First-principles data

Measurements on unstrained SiC (2H, P63mc) find a band gap of 3.2 eV. At the GFN1-xTB (tight binding) level, 2H-SiC (space group P63mc) (+1.2% uniaxial strain along [1-100]) shows a calculated band gap of 2.7 eV.

At the rev-vdW-DF2 level, ZrPtS4 (space group P2/m) shows a calculated band gap of 0.5 eV.